- Mg2V2O7 [C2/c]: HSE06 theoretical band-gap energy 4.73 eV
- NaAg2YCl6 [R3]: r2SCAN+rVV10 shifted to the HSE06 gap direct-transition absorption onset at α = 1 × 10⁴ cm⁻¹ 5.09 eV, theoretical absorption onset energy minus bandgap 0.73 eV, direct-transition absorption onset at α = 10 × 10⁴ cm⁻¹ 5.28 eV, direct optical absorption coefficient α at λ = 589 nm 0.00 per μm, ideal solar cell efficiency for a 0.5 μm thick absorber with direct absorption only 0.0 %